Computed values

| Formula | Symmetry | Case | Method | Remark | Ionization potential [eV] |
|---|---|---|---|---|---|
| CdI2-type tin diselenide | - | 2D form, 4L | PBE+D3(BJ) | - | 5.85 |
| Janus SnSSe | P3m1, #156 | 2D form, 3L | r2SCAN+D3(BJ) | doubtful | 5.98 |